compound; system; method; remark; log10(R_Ru(0001)/R_SiO₂) for uptake at 150 °C; log10(R_Ru(0001)/R_SiO₂) for uptake at 250 °C; log10(R_Ru(0001)/R_SiO₂) for uptake at 350 °C
clean Ru(0001) compared with amorphous SiO₂ with an OH density of 4.1 nm⁻²; "initial uptake of tetrakis(dimethylamido)titanium after the inhibitor aniline (100 Pa; a layer with a one-molecule gap in each cell wherever it stays), at 10 Pa precursor"; transition-state theory on optB88-vdW//r²SCAN+rVV10 (no better than guessing on published processes); "r2SCAN+rVV10 missed its lab check on sticking probabilities; first steps on ideal surfaces, not a film's selectivity; one patch of a glass that a learned potential made; the slab has a lower form; this approach missed its lab check on selectivity; uptake on Ru(0001) may be too high; uptake on SiO2 may be too high"; 0.0; 0.0; 0.0